Computed values

| crystal | system | functional | remark | average initial-state Ga 1s binding energy shift of the 21 atoms coordinated by 4 O, relative to the average over all Ga atoms [eV] | average initial-state Ga 1s binding energy shift of the 3 atoms coordinated by 5 O, relative to the average over all Ga atoms [eV] |
|---|---|---|---|---|---|
| InGaZnO4 (amorphous, low density, 5.24 g/cm³) | 24 Ga atoms, defect-free, melt-quenched sample 6 | DFT-r2SCAN | not checked against measurements; a learned potential made the glass | 0.00 | -0.01 |